| Formula | Space group | System | Functional | Calculated widest gap near the Fermi level [eV] | Calculated gap between filled and empty levels [eV] |
|---|---|---|---|---|---|
| GeSiO4 | C2221 | neutral Si-on-Ge antisite, 24-atom cell | HSE06@PBE | 6.615 | 6.615 |